DFT results

Calculations on MnRbO2 (P-1) with r2SCAN+U yield a shear modulus of 21.2 GPa, a Young's modulus of 55.9 GPa, a Poisson ratio of 0.32, a density of 4.16 g/cm³, a hydrostatic bulk modulus of 46.1 GPa and a universal anisotropy index of 4.7.

With r2SCAN meta-GGA, we obtain for Ti2Ni9As (P4/mmm) a shear modulus of 97.6 GPa, a Young's modulus of 253 GPa, a Poisson ratio of 0.30, a density of 8.54 g/cm³, a hydrostatic bulk modulus of 210 GPa and a universal anisotropy index of 0.29.

Calculations on CaNi4C (P6/mmm) with r2SCAN meta-GGA yield a shear modulus of 61.4 GPa, a Young's modulus of 162 GPa, a Poisson ratio of 0.32, a density of 6.61 g/cm³, a hydrostatic bulk modulus of 147 GPa and a universal anisotropy index of 0.40.

Calculations on BiAsO4 (I41/a) with r2SCAN meta-GGA yield a shear modulus of 43.0 GPa, a Young's modulus of 117 GPa, a Poisson ratio of 0.36, a density of 7.60 g/cm³, a hydrostatic bulk modulus of 141 GPa and a universal anisotropy index of 1.8. In the lab, it shows a density of 7.64 g/cm³ (tetrarooseveltite, scheelite type, from X-ray cell).